| formula | symmetry | functional | result |
|---|---|---|---|
| Y₂Se₃ | #15 | r2SCAN+rVV10 | elastic constant (C44) 45.6 GPa; elastic constant (C55) 35.7 GPa; elastic constant (C66) 25.9 GPa; elastic constant (C15) -8.6 GPa; elastic constant (C25) 15.4 GPa; elastic constant (C35) 1.8 GPa |
| LaRuP | #198 | r2SCAN meta-GGA | formation energy -1.11 eV per atom |